{"compound": "monoclinic hafnia", "space_group": "P2₁/c, No. 14", "system": "Sc substituting for Hf next to Zr substituting for Hf, charge state 0, total spin 1/2, approximate point group C1", "method": "HSE06", "net spin on all the Hf atoms [electrons]": -0.03, "net spin on all the O atoms [electrons]": 1.04, "net spin on all the Sc atoms [electrons]": -0.01, "net spin on all the Zr atoms [electrons]": 0.00}